First-principles data

Crystal & System & Theory & d(C–N) in the adsorbate [Å] & d(N–Si) in the adsorbate [Å] & Maximum Si–H bond distance in the adsorbate [Å] \\
\hline
SiH$_3$N(CH$_3$)$_2$ adsorbate on RuSi(110) in the CsCl structure, terminated by both Ru and Si, carrying 14.4 preadsorbed Si per nm² & 0.97 nm² cell & rev-vdW-DF2 & 1.48 & 1.79 & 1.50 \\